ordered K0.5Na0.5S (space group P63/mmc, hexagonal)
functional: r2SCAN meta-GGA
magnetic moment: 0.00 Bohr magnetons per atom

Li6SrNiO6 (space group R-3m, rhombohedral)
functional: DFT (PBE)
magnetic moment: 0.00 Bohr magnetons per atom

Tl2OF2 (space group Pnma, orthorhombic)
functional: r2SCAN meta-GGA
magnetic moment: 0.00 Bohr magnetons per atom

MoO(OH)2 (space group Cc, monoclinic)
functional: r2SCAN+D4
magnetic moment: 0.00 Bohr magnetons per atom

TiCuAl (space group Imma, orthorhombic)
functional: r2SCAN meta-GGA
magnetic moment: 0.44 Bohr magnetons per atom

MgTiAu2 (space group Fm-3m, cubic)
functional: r2SCAN meta-GGA
magnetic moment: 0.00 Bohr magnetons per atom

chromium difluoride (CrF2) (space group P42/mnm, tetragonal)
functional: r2SCAN+rVV10
magnetic moment: 1.33 Bohr magnetons per atom

Cd(BF4)2 (space group I4/m, tetragonal)
functional: r2SCAN0
magnetic moment: 0.00 Bohr magnetons per atom

osmium dioxide (OsO2) (space group C2/m, monoclinic)
functional: DFT (PBEsol)
magnetic moment: 0.00 Bohr magnetons per atom

zabuyelite (lithium carbonate)
functional: r2SCAN0
magnetic moment: 0.00 Bohr magnetons per atom

LaFeH3 (space group Pm-3m, cubic)
functional: r2SCAN meta-GGA
magnetic moment: 0.00 Bohr magnetons per atom

tin(II) selenide (SnSe) (space group P41212, tetragonal)
functional: r2SCAN meta-GGA
magnetic moment: 0.00 Bohr magnetons per atom

cadmium cyanamide (CdCN2) (space group P63/mmc, hexagonal)
functional: r2SCAN+rVV10
magnetic moment: 0.00 Bohr magnetons per atom

CaIrO4 (space group P21/c, monoclinic)
functional: r2SCAN meta-GGA
magnetic moment: 0.00 Bohr magnetons per atom

Lu3Rh3As2 (space group P-62m)
functional: r2SCAN meta-GGA
magnetic moment: 0.00 Bohr magnetons per atom

vanadium monoxide (VO) (space group P63/mmc, hexagonal)
functional: HSE06+D3
magnetic moment: 0.00 Bohr magnetons per atom

Li4TeO5 (space group P-1, triclinic)
functional: r2SCAN meta-GGA
magnetic moment: 0.00 Bohr magnetons per atom

Ag2Mn3O8 (space group R-3m, rhombohedral)
functional: r2SCAN+U
magnetic moment: 0.54 Bohr magnetons per atom

Li3AlS3 (space group P1, triclinic)
functional: r2SCAN+rVV10
magnetic moment: 0.00 Bohr magnetons per atom

MgAlGe (space group P4/nmm, tetragonal)
functional: r2SCAN meta-GGA
magnetic moment: 0.00 Bohr magnetons per atom

Ti6MoIr (space group Pm-3)
functional: r2SCAN meta-GGA
magnetic moment: 0.00 Bohr magnetons per atom

magnesium sulphate (MgSO4) (space group Cmcm, orthorhombic)
functional: HSE06 hybrid DFT
magnetic moment: 0.00 Bohr magnetons per atom

PbBiSbTe4 (space group R3m, rhombohedral)
functional: r2SCAN meta-GGA
magnetic moment: 0.00 Bohr magnetons per atom

CoHfF6 (space group R-3m, rhombohedral)
functional: r2SCAN+U
magnetic moment: 0.00 Bohr magnetons per atom

KZnAs (space group P63/mmc, hexagonal)
functional: r2SCAN meta-GGA
magnetic moment: 0.00 Bohr magnetons per atom

lanthanum metaborate (LaB3O6) (space group P21, monoclinic)
functional: DFT (PBE)
magnetic moment: 0.00 Bohr magnetons per atom

Na2CuP (space group Cmcm, orthorhombic)
functional: r2SCAN+rVV10
magnetic moment: 0.00 Bohr magnetons per atom

ReTeS (space group F-43m, cubic)
functional: DFT (PBE)
magnetic moment: 0.00 Bohr magnetons per atom

TlCaHfF7 (space group Cmcm, orthorhombic)
functional: r2SCAN0
magnetic moment: 0.00 Bohr magnetons per atom

Cs2Li2Hg3S5 (space group Cm, monoclinic)
functional: r2SCAN meta-GGA
magnetic moment: 0.00 Bohr magnetons per atom

Ti6InPb (space group Fm-3m)
functional: r2SCAN meta-GGA
magnetic moment: 1.16 Bohr magnetons per atom

Fe2V4O13 (space group P4/m)
functional: r2SCAN+U
magnetic moment: 0.00 Bohr magnetons per atom